Simulation summary

compound; symmetry; system; method; result; measured
hexagonal ordered TiSe0.5S0.5; P-6m2; -; PBEsol; minimum optical phonon frequency ω_min at the Γ point (imaginary modes negative) 208.0 cm⁻¹; -
tetragonal strontium titanium tin oxide Sr2TiSnO6; I4/m; ε_[100] = -0.8%, uniaxial; MACE-MPA-0 (machine-learned potential); minimum optical phonon frequency ω_min at the Γ point (imaginary modes negative) -42.52 cm⁻¹; -
rhombohedral Na2MgC2O6; R-3; -; r2SCAN; "minimum optical phonon frequency ω_min at the Γ point (imaginary modes negative) 108.2 cm⁻¹; average high-frequency dielectric constant 2.413; zero-frequency electronic refractive index (directional average) 1.553; extraordinary minus ordinary refractive index -0.149"; refractive index = 1.594 (at 589 nm, in the basal plane)
SrCaPCl; Pmmm; on the lattice of SrCaPBr; WC; minimum optical phonon frequency ω_min at the Γ point (imaginary modes negative) 82.18 cm⁻¹; -
trigonal manganese molybdenum cobalt germanide MnMo2CoGe2; P3m1; -; SevenNet-l3i5 (machine-learned potential); minimum optical phonon frequency ω_min at the Γ point (imaginary modes negative) 85.19 cm⁻¹; -
Al5P3As2; R3m; -; GFN1-xTB (tight binding); minimum optical phonon frequency ω_min at the Γ point (imaginary modes negative) 41.40 cm⁻¹; -
monoclinic Li4GeCO6; C2; -; MACE-MPA-0 (machine-learned potential); minimum optical phonon frequency ω_min at the Γ point (imaginary modes negative) -78.03 cm⁻¹; -
Cu2WO4; Fd-3m; -; PBEsol; minimum optical phonon frequency ω_min at the Γ point (imaginary modes negative) 14.18 cm⁻¹; -
orthorhombic SnSi2O6; C222; -; PET-MAD-S 1.6+D3(BJ) (machine-learned potential); minimum optical phonon frequency ω_min at the Γ point (imaginary modes negative) -93.89 cm⁻¹; -
monoclinic Mg3Al4 intermetallic; C2/m; -; PET-MAD-S 1.6 (machine-learned potential); minimum optical phonon frequency ω_min at the Γ point (imaginary modes negative) 113.9 cm⁻¹; -
KCuMnN2; P-4m2; -; SevenNet-0 (machine-learned potential); minimum optical phonon frequency ω_min at the Γ point (imaginary modes negative) 66.95 cm⁻¹; -
rhombohedral ordered SnS0.5Se0.5; R-3m; -1.5% biaxial strain parallel to (11-20); PBEsol; minimum optical phonon frequency ω_min at the Γ point (imaginary modes negative) 32.93 cm⁻¹; -
rhombohedral Al5NP4; R3m; -; GFN1-xTB (tight binding); minimum optical phonon frequency ω_min at the Γ point (imaginary modes negative) 63.52 cm⁻¹; -
orthorhombic tridymite (silica); C2221; -; PBE; "minimum optical phonon frequency ω_min at the Γ point (imaginary modes negative) 43.69 cm⁻¹; average high-frequency dielectric constant 2.188; zero-frequency electronic refractive index (directional average) 1.479"; "SiO2 (phase not stated): electronic permittivity = 2.3 (from n squared); SiO2 (α-cristobalite): refractive index = 1.484 (single value)"
TiRuIrAl; P4mm; +1% uniaxial strain along [110]; PBEsol; minimum optical phonon frequency ω_min at the Γ point (imaginary modes negative) 140.8 cm⁻¹; -
orthorhombic vanadium platinum silicide VPt2Si3; Pmc21; -; PET-OMat-S (machine-learned potential); minimum optical phonon frequency ω_min at the Γ point (imaginary modes negative) 54.71 cm⁻¹; -
monoclinic Ta5HfC3Si3; Cm; -; SevenNet-0 (machine-learned potential); minimum optical phonon frequency ω_min at the Γ point (imaginary modes negative) 71.65 cm⁻¹; -
tetragonal diplatinum silicide; -; ε_[100] = +1.2%, uniaxial; CHGNet 0.3.0 (machine-learned potential); minimum optical phonon frequency ω_min at the Γ point (imaginary modes negative) 80.85 cm⁻¹; -
B2 ScRu; -; ε_[110] = +3%, uniaxial; PW91; minimum optical phonon frequency ω_min at the Γ point (imaginary modes negative) 204.4 cm⁻¹; -
AuCu3-type LuGa3; -; -; MACE-MPA-0 (machine-learned potential); minimum optical phonon frequency ω_min at the Γ point (imaginary modes negative) 82.43 cm⁻¹; -
hexagonal tantalum molybdenum sulfide TaMoS4; P-6m2; -0.5% biaxial strain parallel to (0001); PBE+D3(BJ); minimum optical phonon frequency ω_min at the Γ point (imaginary modes negative) 27.71 cm⁻¹; -
B19 TiPd; Pmma; +1.5% uniaxial strain along [010]; PET-MAD-S 1.6 (machine-learned potential); minimum optical phonon frequency ω_min at the Γ point (imaginary modes negative) 81.75 cm⁻¹; -
delta′-niobium nitride; P63/mmc; -; PBE; minimum optical phonon frequency ω_min at the Γ point (imaginary modes negative) 165.7 cm⁻¹; -
w-aluminum nitride; -; ε_[0001] = +2%, uniaxial; PBEsol; "minimum optical phonon frequency ω_min at the Γ point (imaginary modes negative) 229.7 cm⁻¹; average high-frequency dielectric constant 4.616; zero-frequency electronic refractive index (directional average) 2.148; extraordinary minus ordinary refractive index 0.062"; unstrained AlN (P63mc): electronic permittivity = 4.6, refractive index = 2.2
orthorhombic Ru5CuAl6 intermetallic; Cmmm; -; PET-OMAD-S (machine-learned potential); minimum optical phonon frequency ω_min at the Γ point (imaginary modes negative) 122.3 cm⁻¹; -
ordered W0.5Mo0.5SSe; -; 2D form, +3.2% in-plane biaxial strain; PBE; minimum optical phonon frequency ω_min at the Γ point (imaginary modes negative) 59.44 cm⁻¹; -
trigonal ordered Hg0.5Zn0.5S; P3m1; -1.2% biaxial strain parallel to (0001); Stillinger-Weber (force field); minimum optical phonon frequency ω_min at the Γ point (imaginary modes negative) 72.44 cm⁻¹; -
tetragonal lanthanum titanium iron oxide La2TiFeO6; P4/mmm; -; MACE-MPA-0 (machine-learned potential); minimum optical phonon frequency ω_min at the Γ point (imaginary modes negative) -100.8 cm⁻¹; -
Li2PbTa2O7; I4/mmm; -; MACE-MPA-0 (machine-learned potential); minimum optical phonon frequency ω_min at the Γ point (imaginary modes negative) -66.41 cm⁻¹; -
rhombohedral HfZr3CN3; R3m; -; PET-MAD-S 1.6 (machine-learned potential); minimum optical phonon frequency ω_min at the Γ point (imaginary modes negative) 95.06 cm⁻¹; -
FeAl; Pm-3m; -1% uniaxial strain along [001]; MACE-MPA-0 (machine-learned potential); minimum optical phonon frequency ω_min at the Γ point (imaginary modes negative) 295.5 cm⁻¹; -
hexagonal boron nitride; P-6m2; -0.8% biaxial strain parallel to (0001); GFN1-xTB (tight binding); minimum optical phonon frequency ω_min at the Γ point (imaginary modes negative) 10.59 cm⁻¹; -